Computed values

When ScAgSSe (Cm, no. 8) is calculated with MACE-MPA-0 (machine-learned potential), the cell volume per atom is 21 Å^3/atom.
When Mn3Pt2 (P4/mmm) (+2% uniaxial strain along [100]) is calculated with DFT-PBEsol (remark: not the ground state; doubtful), the cell volume per atom is 14 Å^3/atom.
We ran DFT-HSE06 on BaAg4As2 (R-3m) and found that its cell volume per atom is 22 Å^3/atom.
When Nb₄TiCN₄ (P6̄m2, no. 187) is calculated with HSE12s+SOC, the cell volume per atom is 11 Å^3/atom.